DFT-r2SCAN run on HfRh2Cu (Fm-3m, no. 225) finished: E_f = -0.64 eV/atom